monoclinic (P21/c) HfO2 with Eu on 12.5% of the cation sites and compensating vacancies on 3.12% of the O sites, stress-free, one quasi-random Hf28Eu4O62 cell
functional: r2SCAN+rVV10
effective coordination number of Eu: 6.6
mean bond length of Eu: 2.318 Å
effective coordination number of Hf: 6.5
mean bond length of Hf: 2.121 Å
effective coordination number of O: 3.3
mean bond length of O: 2.135 Å

gas-phase ligand-exchange reaction RhCl(CO)₂ + AlH₃ → RhH(CO)₂ + AlH₂Cl
functional: ωB97X-D3(BJ)
transition-state entropy at 298 K and 1 bar (relative to the separated reactants, singlet path, step 2 of 2): -161.6 J/(mol K)
zero-point contribution to the transition-state enthalpy (relative to the separated reactants, singlet path, step 2 of 2): 10.9 kJ/mol